According to r²SCAN, InGa2P3 [I-4m2] (-1.2% uniaxial strain along [100]) has a direction-averaged hole mass mh (harmonic mean) of 0.225 m_0, an energy relative to the unstrained structure of 1.265 meV atom⁻¹ and a uniaxial stress (tension positive) of -1.545 GPa.

According to RPBE+D3, ZnSnO2 (zinc tin oxide) [#99] (remark: doubtful) has an average electron effective mass of 0.32 m_0.

According to DFT-LDA, In3GaSe4 (indium gallium selenide) [#121] (remark: without LO-TO splitting) has a highest Γ-point phonon frequency of 254 1/cm.

At the PET-OMat-S+D3(BJ) (machine-learned potential) level, rhombohedral aluminum carbide (under biaxial strain of -1.5% in the (0001) plane) shows an energy relative to the unstrained structure of 7.318 meV atom⁻¹ and a half-trace of the in-plane stress tensor (compression negative) of -7.097 GPa.

At the PET-OMAD-S (machine-learned potential) level, CdHgSeTe [#25] shows a relative energy vs. the I-4m2 polymorph of -4.20 meV atom⁻¹.

At the r²SCAN level, Sn2GeSiO8 [#44] shows a direction-averaged hole mass mh (harmonic mean) of 1.393 m_0.

At the r²SCAN level, W5MoN6 [Imm2] (+3% biaxial strain in the (001) plane) shows a cell length a of 2.940 Å, a cell parameter along the b axis of 17.94 Å, a lattice parameter c of 4.926 Å, a mass per unit volume of 14.05 g/cm^3, a mean distance to the closest neighbouring atom of 2.158 Å and a shortest Mo–neighbor distance in the first coordination shell of 2.283 Å.

At the DFT-LDA level, AlB3N3Sb [#25] (remark: doubtful) shows a density of states N(E) averaged over approximately EF ± 0.2 eV of 0.199 states/eV per atom.

At the HSE06@PBE level, an isolated sheet of BiSbTe3 (in-plane εxx = εyy = -1.5%) (remark: doubtful: the step to a band edge, which was taken from another method's bands, may not hold here) shows a calculated bandgap energy of 1.28 eV.

According to GGA-PBEsol, Zr10AlCd6Sn [P-31m] has a volume of 21.0 Å³/atom.

According to GGA-PBEsol, SnO2 (tin dioxide) [#137] (at the lattice parameters of ZrO2) (remark: without LO-TO splitting) has a highest Γ-point phonon frequency of 691 1/cm. When unstrained SnO2 (rutile, P42/mnm) is measured, the highest zone-centre phonon is 782 cm⁻¹ (single crystal, B2g, Raman active).

At the PET-OMAD-S (machine-learned potential) level, an isolated sheet of Ge2PBr (in-plane εxx = εyy = +2%) shows a lowest q = 0 optical phonon frequency ν_opt (minus sign if imaginary) of 36.66 1/cm.

At the DFT-LDA level, B4N3Sb [#187] shows a ΔHf of 1.08 eV per atom.

According to optB88-vdW, NaAuC2N2 [R-3] (at 2.5 GPa) (remark: doubtful) has a direction-averaged hole mass mh (harmonic mean) of 0.251 m_0.

At the DFT-LDA level, Pb2SiN4 [#6] shows a volume of 14.0 Å³/atom.

At the revPBE level, Ti2SiGe [#12] shows a density of states N(E) averaged over approximately EF ± 0.2 eV of 0.585 states/eV per atom and a mean carrier speed at the Fermi energy of 3.724 10⁵ m/s.

At the MACE-MPA-0 (machine-learned potential) level, Hf2ZrNbO8 [R3m] shows an isotropic shear modulus μ (Hill approximation) of 95.12 GPa, a Hill Young's modulus EH of 254.3 GPa, a C11 of 386.6 GPa, a C12 of 167.1 GPa, a C13 of 226.6 GPa and a C33 of 319.8 GPa.

At the PBE+D3(BJ) level, 1T-PtSSe (+2.4% (0001) biaxial strain, out-of-plane dimension fixed) (remark: doubtful) shows a density of states N(E) averaged over approximately EF ± 0.2 eV of 0.161 states/eV per atom.

At the r²SCAN level, the Ni-Au-Sn compound Ni2AuSn [#225] shows a density of states N(E) averaged over approximately EF ± 0.2 eV of 0.522 states/eV per atom and a mean carrier speed at the Fermi energy of 6.813 10⁵ m/s.

At the GGA-PBEsol level, Zr3TiN4 [Pm-3m] shows a mass per unit volume of 6.941 g/cm^3, a mean distance to the closest neighbouring atom of 2.243 Å, a cell length a of 4.487 Å and an avg. NN distance at the Ti site (6 neighbors) of 2.243 Å.

At the GGA-PBEsol level, RhTe [Fm-3m] shows a bulk modulus K of 139 GPa.

At the PBE+D3(BJ) level, LiGaSSe [P-6m2] shows a density of states N(E) averaged over approximately EF ± 0.2 eV of 0.396 states/eV per atom.

According to GGA-PBEsol, Si4GeSn3 [#160] (under biaxial strain of +0.8% in the (0001) plane) has a density of states N(E) averaged over approximately EF ± 0.2 eV of 0.172 states/eV per atom, an energy relative to the unstrained structure of 1.120 meV atom⁻¹ and a half-trace of the in-plane stress tensor (compression negative) of 0.972 GPa.

According to GGA-PBE, the Au-Ag-Sn compound AuAg2Sn [#38] has a mass per unit volume of 11.33 g/cm^3, a mean distance to the closest neighbouring atom of 2.972 Å, a cell length a of 4.888 Å, a cell parameter along the b axis of 6.141 Å, a lattice parameter c of 10.38 Å and an avg. NN distance at the Ag site (12 neighbors) of 3.017 Å.